Simulation summary

With r²SCAN, we obtain for a dilute Au dopant in C40 tantalum disilicide a gold heat of solution of 1.33 eV, a dissolution energy of gold at saturation of 1.33 eV, a change in supercell volume due to one Au atom of 7.5 Å³ and a binding energy of the gold–vacancy complex of 0.06 eV.
Calculations on a dilute Au solute in Ti3GaC [Cmcm] with r²SCAN yield a gold heat of solution of -1.05 eV, a dissolution energy of gold at saturation of 0.30 eV and a change in supercell volume due to one Au atom of 2.4 Å³.
Calculations on a dilute Au solute in Co28Al [I-43m] with r²SCAN yield a gold heat of solution of 0.30 eV, a dissolution energy of gold at saturation of 0.30 eV and a change in supercell volume due to one Au atom of 3.8 Å³.
With r²SCAN, we obtain for a dilute Au dopant in orthorhombic Nb2N3 (niobium nitride) [Pnma, No. 62] a gold heat of solution of 4.73 eV, a dissolution energy of gold at saturation of 4.73 eV and a change in supercell volume due to one Au atom of 15.4 Å³.
Calculations on a dilute Au dopant in rhombohedral Mo3N2 (molybdenum nitride) [R-3m, No. 166] with r²SCAN yield a gold heat of solution of 1.83 eV, a dissolution energy of gold at saturation of 1.83 eV and a change in supercell volume due to one Au atom of 2.4 Å³.
With r²SCAN, we obtain for a dilute Au dopant in tetragonal Co-Ga compound Co8Ga [I4/mmm, No. 139] a gold heat of solution of 0.75 eV, a dissolution energy of gold at saturation of 0.81 eV and a change in supercell volume due to one Au atom of 4.3 Å³.
With r²SCAN, we obtain for a dilute Au dopant in rhombohedral CoNiSi4 (cobalt nickel silicide) [R-3m, No. 166] a gold heat of solution of 1.14 eV, a dissolution energy of gold at saturation of 1.16 eV and a change in supercell volume due to one Au atom of 11.6 Å³.
With r²SCAN, we obtain for a dilute Au dopant in rhombohedral MgZr2N (magnesium zirconium nitride) [R-3m, No. 166] a gold heat of solution of -0.94 eV, a dissolution energy of gold at saturation of 0.79 eV and a change in supercell volume due to one Au atom of -7.5 Å³.
With r²SCAN, we obtain for a dilute Au dopant in rhombohedral Ga2Ti5N3 (gallium titanium nitride) [R-3m, No. 166] a gold heat of solution of -0.28 eV, a dissolution energy of gold at saturation of 0.21 eV and a change in supercell volume due to one Au atom of 2.8 Å³.
Calculations on a dilute Au solute in Ti3InC2 [P63/mmc] with r²SCAN yield a gold heat of solution of -0.67 eV, a dissolution energy of gold at saturation of -0.07 eV and a change in supercell volume due to one Au atom of -3.6 Å³.
Calculations on a dilute Au dopant in orthorhombic V2C (divanadium carbide) [Pbcn, No. 60] with r²SCAN yield a gold heat of solution of 2.97 eV, a dissolution energy of gold at saturation of 3.08 eV and a change in supercell volume due to one Au atom of 4.1 Å³.
With r²SCAN, we obtain for a dilute Au dopant in tetragonal Zr-Ru-Ga compound Zr3Ru4Ga [P4/mmm, No. 123] a gold heat of solution of 0.37 eV, a dissolution energy of gold at saturation of 0.71 eV and a change in supercell volume due to one Au atom of 5.2 Å³.
Calculations on a dilute Au solute in Sc2Co3Ge5 [Cmc21] with r²SCAN yield a gold heat of solution of -0.26 eV, a dissolution energy of gold at saturation of 0.20 eV and a change in supercell volume due to one Au atom of 9.8 Å³.
Calculations on a dilute Au dopant in cubic Fe-Co-Sn compound Fe2CoSn [F-43m, No. 216] with r²SCAN yield a gold heat of solution of 0.06 eV, a dissolution energy of gold at saturation of 0.35 eV and a change in supercell volume due to one Au atom of 10.0 Å³.
Calculations on a dilute Au solute in AlB2-type TiB2 [P6/mmm] with GGA-PBEsol yield a gold heat of solution of 4.16 eV, a dissolution energy of gold at saturation of 4.16 eV and a change in supercell volume due to one Au atom of 5.6 Å³.